Computed values

## amorphous Ga-Zn oxide (Ga:Zn = 5:1), Ga atom (bonded to 5 O; to 4 O without the defect; 2.52 Å from the defect) at interstitial H (charge -1; as a hydroxyl; nearest metals Ga at 2.5 Å, Ga at 2.5 Å, Ga at 2.5 Å, Zn at 2.6 Å and Ga at 3.2 Å)
r2SCAN results
remark: such values missed their lab check; a learned potential made the glass; metals trap two of the electrons
⁷¹Ga NMR quadrupolar coupling parameter C_Q: 18.9 MHz
asymmetry parameter of the nuclear quadrupole interaction: 0.37

## non-crystalline In-Ga oxide of metal composition In:Ga = 1:5, Ga atom (bonded to 5 O; to 4 O without the defect; 2.62 Å from the defect) at interstitial H (charge -1; as a hydroxyl; nearest metals Ga at 2.6 Å, Ga at 2.6 Å, Ga at 2.7 Å, Ga at 2.8 Å and Ga at 3.0 Å)
LAK on r²SCAN geometries results
remark: such values missed their lab check; a learned potential made the glass; metals trap two of the electrons, and in HSE06 such forms are almost never as stable as charge +1; includes a lasting rearrangement of the glass
⁷¹Ga NMR quadrupolar coupling parameter C_Q: 15.7 MHz

## amorphous-phase Ga₂O₃, Ga atom (bonded to 6 O at 1.95 to 2.09 Å), pristine, quenched model 8
r²SCAN with semicore states results
remark: such values missed their lab check; a learned potential made the glass
⁷¹Ga NMR quadrupolar coupling parameter C_Q: -8.4 MHz

## non-crystalline Ga-Zn oxide of metal composition Ga:Zn = 2:1, Ga atom (bonded to 4 O; 3.05 Å from the defect) at an O vacancy (charge +2; the missing O was bonded to 2 Ga and 1 Zn; nearest metals Ga at 2.0 Å, Ga at 2.4 Å, Zn at 2.9 Å, Ga at 3.0 Å and Zn at 3.7 Å)
LAK on r²SCAN geometries results
remark: such values missed their lab check; a learned potential made the glass; includes a lasting rearrangement of the glass
⁷¹Ga NMR quadrupolar coupling parameter C_Q: -14.4 MHz